α-cristobalite SiO<sub>2</sub>(101) with a single-silanol density of 4.9 nm⁻², band of the O-H stretch of hydrogen-bonded OH bonded to Si (the lower in wavenumber of 2 such; one mode per cell) at the reacting site after the step O-H* + Hf(MeCp)2Me(OMe) → O-Hf(MeCp)2(OMe)* + CH4, 1.6 nm² cell by GGA-PBEsol (remark: such values missed their lab check in r2SCAN+rVV10; the product may have lower forms) -> harmonic normal-mode frequency 3167 cm-1
gaseous RuF6 by PBE0-D3(BJ) -> dipole moment μ 0.00 D, HOMO level -11.18 eV, computed E<sub>gap</sub> (HOMO-LUMO) 2.70 eV, ZPE 35.0 kJ mol⁻¹, standard absolute molar entropy, 298 K 367 J/(mol K), harmonic frequency of the mode with the highest IR intensity 752 cm-1
4H-SiC, O interstitial defect complexed with a Si-on-C antisite (O<sub>i</sub>–Si<sub>C</sub>), 4H polytype, charge 0, C1 symmetry by PBEsol at r²SCAN's lattice (remark: the structure changed as it relaxed) -> mean O–Si distance (defect O to 2 Si neighbours) 1.621 Å, 2nd shortest Si–O bond length at the defect 1.637 Å
amorphous hydrogenated silicon carbonitride (a-SiCN:H) containing 39 at.% hydrogen (Si<sub>36</sub>N<sub>22</sub>C<sub>28</sub>H<sub>54</sub> model), reaction Si-H + H2O → Si-OH + H2 of one molecule with one Si-H bond, at one 1.48 Å bond picked for a low product, with the attacked Si bonded to 2 H, 1 N and 1 C, and the leaving H to 1 Si by r²SCAN+rVV10 (remark: the glass is a bond-switching model) -> zero-point energy correction to the pre-reaction complex energy (relative to the free gas and the empty glass) 0.04 eV, ΔZPE‡ relative to the separated gas molecule and glass host -0.03 eV, zero-point vibrational energy correction to ΔE<sub>rxn</sub> (from the separated molecule and glass, by-product taken out to the gas phase) -0.14 eV
Bi-doped 4H-SiC (P6₃mc, 1.3×10²¹ cm⁻³, 2.78% of C sites substituted), periodic array of neutral dopants, site beside 4 Si (hexagonal), at the undoped r2SCAN lattice, site symmetry 3m, no spin-orbit coupling by HSE06 on r²SCAN geometries (remark: not checked against measurements; another form is close in energy, and other methods may prefer it; dopant states pin the Fermi level, so the carrier count is an estimate; the valence band edge is ill-defined) -> computed mean energy of the minority-spin Bi p level in the gap (above the valence band edge) 0.070 eV, computed bottom of the minority-spin Bi p level in the gap (above the valence band edge) -0.040 eV, computed top of the minority-spin Bi p level in the gap (above the valence band edge) 0.110 eV, filling of the minority-spin Bi p level in the gap 100 %, share on Bi of the minority-spin Bi p level in the gap 28 %
monoclinic HfO<sub>2</sub>, Pb substituting for Hf (PbHf), in its lowest form at each charge by HSEsol (remark: not checked against measurements) -> relaxation volume (charge state -2, electron reservoir at the VBM) 18.1 Å^3, charge-state -2 relaxation volume, Fermi level pinned to the conduction band edge 14.5 Å^3, gradient of formation energy against tensile biaxial strain, (001) plane, charge -2, p-type limit (E<sub>F</sub> at VBM) -334 meV/%, slope of defect formation energy vs. tensile strain, uniaxial stress along [100], charge -2, Fermi level at the valence band edge -183 meV/%
gas-phase ligand-exchange reaction AlF<sub>3</sub> + SiCl<sub>4</sub> → AlClF<sub>2</sub> + SiCl<sub>3</sub>F by r²SCAN-D4//ωB97X-D3(BJ) (remark: not checked against measurements) -> activation enthalpy ΔH‡ at 298 K for the singlet pathway from isolated reactants -0.9 kJ mol⁻¹
CCC adsorbed on Si-terminated PtSi(011) (axes b < a < c) by rev-vdW-DF2 (remark: the surface itself rearranges) -> shortest C–Si bond length between adsorbate and surface 1.86 Å, shortest C–Pt bond length between adsorbate and surface 2.32 Å, maximum C–C bond distance in the adsorbate 1.40 Å
gaseous AuMe3, name: trimethylgold by ωB97M-V//ωB97X-D3(BJ) -> change in cation energy upon geometry optimization from the neutral structure -0.41 eV, negative-ion energy change on relaxing from the neutral's geometry -0.25 eV
gaseous HfF3(OH), name: trifluoro(hydroxo)hafnium by binary-encounter-Bethe (BEB) theory on Hartree-Fock orbitals with an ωB97M-V threshold (remark: not checked against measurements; Hartree-Fock's electronic state may differ from DFT's) -> total electron impact ionisation cross-section at 200 eV 7.18 Å², total electron impact ionisation cross-section at 500 eV 4.75 Å², total electron impact ionisation cross-section at 1000 eV 3.02 Å²
Cu<sub>2</sub>O(100) with 5.6 bridging OH/nm² (model of native copper oxide), reaction O-H* + MoCl5 → O-MoCl4* + HCl at a full inhibitor layer of aniline (bound by aniline + OH* → C6H6N* + H2O; 4.2 per nm²), 1.43 nm² cell, gas at 10 Pa by transition-state theory on optB88-vdW//r²SCAN+rVV10 (remark: not checked against measurements; the adsorbed precursor is ionized, so this holds only at about one per cell; with estimated vibrations) -> log10 of the rate constant from the adsorbed state in s⁻¹ at 400 °C -4.0
(110) surface of molybdenum with a 2×1 superstructure of oxygen in threefold hollows at half-monolayer coverage, surface Mo atom (bonded to O and 10 Mo, and to O and Mo of the adsorbate; 1.3 Å below the adsorbate-free surface's top heavy atom) beside intact adsorbed MoO2Cl2, coverage 0.89 per nm² by r²SCAN ΔSCF on r²SCAN+rVV10 geometries (remark: its lab check passed, but had no case like this; partly dissociated, with a bond stretched by over 18%) -> molybdenum 3d5/2 electron binding energy below the Fermi level after calibration against a single experimental peak 227.93 eV, Mo 3d5/2 CLS relative to the substrate component 0.03 eV, initial-state contribution to the Mo 3d5/2 core-level shift relative to the substrate peak 0.05 eV, screening component of the substrate-referenced molybdenum 3d5/2 binding-energy shift -0.02 eV